Simulation summary

Sr2CuO3 (Immm), -2% biaxial strain in the (010) plane | DFT-LDA | N(E) within ~0.2 eV of EF: 0.109 states/eV per atom | strain-induced change in total energy: 8.538 meV/atom | avg. in-plane stress (+ = tension): -5.199 GPa